First-principles data

With r2SCAN meta-GGA, we obtain for AgAsS₂ in R-3 a hole effective mass in the Fröhlich model of 2.0 mₑ and a Fröhlich effective mass for electrons of 2.5 mₑ. With r2SCAN+U, we obtain for NiV₂O₁₀P₂ in P2₁/c (at T = 300 K) a median MFP of heat-carrying phonons of 42 nm, a thermal-conductivity-weighted median phonon group velocity of 3.6 km s⁻¹ and a median lifetime of heat-carrying phonons of 10 ps. With r2SCAN+rVV10, we obtain for Ba₈Sb₄OF₂ in I4/mmm (remark: has imaginary modes) a frequency of the most unstable phonon mode of -90 cm^-1, a phonon cut-off frequency ν_max of 378 cm^-1 and a highest Γ-point LO phonon wavenumber of 291 cm^-1. With r2SCAN+rVV10, we obtain for HgSbAs in R3m (remark: has imaginary modes; without LO-TO splitting) a highest phonon wavenumber at q = 0 (without LO–TO splitting) of 232 cm^-1.